Computed values

Within PBEsol, polar orthorhombic (Pca21) HfO2 with Ba on 3.12% of the cation sites and Nb on 6.25% of the cation sites (stress-free, one quasi-random Hf29Nb2BaO64 cell, single domain, axis 1 the long one and 3 along the polarization as counted from fluorite) (remark: not checked against measurements) is found to have a piezoelectric strain constant d33 of -2.2 pm/V, a piezoelectric strain constant d31 of -3.9 pm/V, a piezoelectric strain constant d32 of -1.8 pm/V, a piezoelectric strain constant d15 of -2.4 pm/V, a piezoelectric strain constant d24 of 9.5 pm/V and an effective thin-film piezoelectric constant d33,f, clamped in plane, along c of -4.05 pm/V.
aluminum-doped wurtzite Zn0.67Mg0.33O (4.17% of the cation sites) with 2.08% compensating cation vacancies (zero external stress, random alloy modelled by one Zn29Mg16Al2O48 SQS, no domain walls) was studied in r²SCAN (remark: the same calculation in r2SCAN+rVV10 missed its lab check), where its piezoelectric strain constant d33 equals 15.0 pm/V, its piezoelectric strain constant d31 equals -6.7 pm/V, its piezoelectric strain constant d15 equals -10.3 pm/V and its effective thin-film piezoelectric constant d33,f, clamped in plane, along c equals 7.74 pm/V.
polar o-ZrO2 with 3.12% of the cations replaced by Mn and 1.56% of the O sites left vacant as compensation (fully relaxed, one Zr31MnO63 special quasirandom structure (SQS), single-domain, x_1 along the long axis and x_3 along P, with P referenced to fluorite) was studied in r²SCAN (remark: not checked against measurements), where its piezoelectric strain constant d33 equals -1.5 pm/V, its piezoelectric strain constant d31 equals -3.5 pm/V, its piezoelectric strain constant d32 equals -3.2 pm/V, its piezoelectric strain constant d15 equals -3.6 pm/V, its piezoelectric strain constant d24 equals 8.8 pm/V and its effective thin-film piezoelectric constant d33,f, clamped in plane, along c equals -3.48 pm/V.
Within PBEsol, wurtzite GaN alloyed with Mg and W at 6.25% and 2.08% of the cation sites, respectively (zero external stress, random alloy modelled by one Ga44Mg3WN48 SQS, no domain walls) (remark: the same calculation in r2SCAN+rVV10 missed its lab check) is found to have a piezoelectric strain constant d33 of 3.3 pm/V, a piezoelectric strain constant d31 of -1.7 pm/V, a piezoelectric strain constant d15 of -3.3 pm/V and an effective thin-film piezoelectric constant d33,f, clamped in plane, along c of 2.42 pm/V.